DFT results

Calculations on cubic KNaO (P-43m, cubic) with a learned potential, which relaxed it where DFT didn't yield a MLFF-relaxed volume of 17.55 Å^3/atom, a formation energy (MLIP relaxation, no DFT) of -1.250 eV atom⁻¹ and a distance to the convex hull for the structure optimised solely with a machine-learnt potential of 61 meV atom⁻¹. With a learned potential, which relaxed it where DFT didn't, we obtain for orthorhombic La4Pd9Ge (Amm2, orthorhombic) a MLFF-relaxed volume of 19.47 Å^3/atom, a formation energy (MLIP relaxation, no DFT) of -0.775 eV atom⁻¹ and a distance to the convex hull for the structure optimised solely with a machine-learnt potential of 112 meV atom⁻¹. With a learned potential, which relaxed it where DFT didn't, we obtain for cubic AgVO3 (I213, cubic) a MLFF-relaxed volume of 11.69 Å^3/atom, a formation energy (MLIP relaxation, no DFT) of -1.573 eV atom⁻¹ and a distance to the convex hull for the structure optimised solely with a machine-learnt potential of 160 meV atom⁻¹. With a learned potential, which relaxed it where DFT didn't, we obtain for orthorhombic LiLuVO4 (I212121, orthorhombic) a MLFF-relaxed volume of 10.11 Å^3/atom, a formation energy (MLIP relaxation, no DFT) of -2.987 eV atom⁻¹ and a distance to the convex hull for the structure optimised solely with a machine-learnt potential of 102 meV atom⁻¹. Calculations on Cs4Rb2Os2O11 (Amm2) with the learned potential PET-MAD, at its own relaxed structure and not DFT's yield a MLFF-relaxed volume of 20.36 Å^3/atom, a formation energy (MLIP relaxation, no DFT) of -1.538 eV atom⁻¹ and a distance to the convex hull for the structure optimised solely with a machine-learnt potential of -57 meV atom⁻¹. With the learned potential PET-MAD, at its own relaxed structure and not DFT's, we obtain for orthorhombic CsBiF4 (C2221, orthorhombic) a MLFF-relaxed volume of 19.61 Å^3/atom, a formation energy (MLIP relaxation, no DFT) of -2.731 eV atom⁻¹ and a distance to the convex hull for the structure optimised solely with a machine-learnt potential of 38 meV atom⁻¹. Calculations on rhombohedral Be2BO3Br (R3, rhombohedral) with a learned potential, which relaxed it where DFT didn't yield a MLFF-relaxed volume of 14.08 Å^3/atom, a formation energy (MLIP relaxation, no DFT) of -2.588 eV atom⁻¹ and a distance to the convex hull for the structure optimised solely with a machine-learnt potential of 36 meV atom⁻¹. Calculations on trigonal ScZrSnF9 (P3m1, trigonal) with the learned potential PET-MAD, at its own relaxed structure and not DFT's yield a MLFF-relaxed volume of 19.65 Å^3/atom, a formation energy (MLIP relaxation, no DFT) of -3.657 eV atom⁻¹ and a distance to the convex hull for the structure optimised solely with a machine-learnt potential of 66 meV atom⁻¹.